{"formula": "ScReNi4", "sg": "F-43m", "xc": "HSE03", "N(E) within ~0.2 eV of EF [states/eV per atom]": 0.618, "spin polarization around the Fermi energy [%]": -58.87, "maximum atom-resolved spin moment [μ_B]": 1.818}